Computed values

According to r2SCAN shifted to the HSE06 gap, Li2K2SiO4 (space group P-1, #2) has a long-wavelength limit of the optical refractive index n∞ of 1.58, an optical permittivity ε_opt of 2.48, a n at 589 nm of 1.59, an optical birefringence (λ → ∞) of 0.019, a birefringence at a wavelength of 589 nm of 0.020 and an Abbe number of 63.
At the r2SCAN shifted to the HSE06 gap level, CsNaPtH6 (space group P312) shows a long-wavelength limit of the optical refractive index n∞ of 1.73, an optical permittivity ε_opt of 3.00, a n at 589 nm of 1.77, an optical birefringence (λ → ∞) of 0.027, a birefringence at a wavelength of 589 nm of 0.031 and an Abbe number of 25.
At the r2SCAN shifted to the HSE06 gap level, Pu2Br2F3 (space group C2/m) shows a long-wavelength limit of the optical refractive index n∞ of 2.18, an optical permittivity ε_opt of 4.74, a n at 589 nm of 2.16, an optical birefringence (λ → ∞) of 0.602, a birefringence at a wavelength of 589 nm of 0.650 and an E_onset (direct absorption, α = 1/μm) of 1.61 eV.
At the r2SCAN+rVV10 shifted to the HSE06 gap level, AuCs2H (space group Cmcm, #63) shows a long-wavelength limit of the optical refractive index n∞ of 2.38, an optical permittivity ε_opt of 5.67, a n at 589 nm of 2.44, an optical birefringence (λ → ∞) of 0.528, a birefringence at a wavelength of 589 nm of 0.384 and an E_onset (direct absorption, α = 1/μm) of 1.34 eV.